Calculated properties

At the r2SCAN+rVV10 level, a 5-layer stack of MoS2 in AbA BcB AbA BcB CbC stacking (stacking written from the bottom layer up, anion sites capitalized) (remark: not checked against measurements) shows a valence band edge Ev at the zone centre relative to the vacuum above the top surface of -5.539 eV, a VBM weight on layer 1 from the bottom of 6 %, a VBM weight on layer 2 from the bottom of 27 %, a VBM weight on layer 3 from the bottom of 35 %, a VBM weight on layer 4 from the bottom of 26 % and a VBM weight on layer 5 from the bottom of 6 %. At the optB86b-vdW level, a 5-layer stack of WSe2 in AbA BcB AbA CaC AbA stacking (sites lettered from the bottom, anions in capitals) (remark: not checked against measurements) shows a valence band edge referenced to the upper vacuum level of -5.039 eV and an E_CBM w.r.t. the vacuum above the top surface of -3.966 eV. At the rev-vdW-DF2 with spin-orbit coupling level, a 4-layer stack of BN in Ab Bc Cb Ac stacking (stacking written from the bottom layer up, anion sites capitalized) (remark: not checked against measurements) shows a VBM at K relative to the vacuum level above of -6.038 eV, a VBM weight on layer 1 from the bottom of 50 %, a VBM weight on layer 2 from the bottom of 0.00 %, a VBM weight on layer 3 from the bottom of 0.00 %, a VBM weight on layer 4 from the bottom of 50 % and an EC(M) − E_vac,top of -1.920 eV. At the HSE06 on r2SCAN+rVV10 geometries level, a parallel bilayer of MgCl2 on H-MoTe2 in AbA BcA stacking (sites lettered from the bottom, anions in capitals, strained to a common lattice) (remark: not checked against measurements) shows a VBM at K relative to the vacuum level above of -5.099 eV, a VBM weight on layer 1 from the bottom of 100 %, a VBM weight on layer 2 from the bottom of 0.00 %, a CB edge position (K point) vs. top vacuum level of -3.649 eV, a fraction of the CBM probability density in layer 1 from the bottom of 100 % and a fraction of the CBM probability density in layer 2 from the bottom of 0.00 %.